crystal  space group  case  method  lowest optical phonon at the zone centre (negative if imaginary) [cm⁻¹]
VFe4AlSi2  R-3m  -2.25% biaxial strain in the (10-10) plane  SevenNet-l3i5 (machine-learned potential)  125.1